| Crystal | Case | Theory | Remark | Trap depth E_c − E_t (-1/+1) [eV] |
|---|---|---|---|---|
| fluorine substituting for oxygen in amorphous InGaZnO4 generated with a cooling rate of 3 K/ps | O site with bonds of 1.88 Å to Ga, 2.02 and 2.10 Å to Zn and 2.29 Å to In before substitution | HSE06 | a learned potential made the glass; not checked against measurements; one site in one model; the ion has left its site, so it's more like an interstitial near a neutral vacancy | -0.75 |